* surface-fluorinated monoclinic ZrO2(-111) (F coverage: 18.0 atoms/nm²), reaction Zr* + 4 F* + 3 Hacac(g) → Zr vacancy + ZrF(acac)3(g) + 3 HF(g) at a top Zr atom (originally bonded to 6 F; already out on the surface, 6.4 Å from its lattice site), after surface restructuring, in a cell of 1.33 nm²: HSE06-D3(BJ)//r2SCAN+rVV10 (remark: r2SCAN+rVV10 missed its lab check on which materials etch; the surface has many rebuilt forms, and lower ones may exist; the surface is metastable, as it has a lower form) overall reaction energy, normalized per atom removed 2.32 eV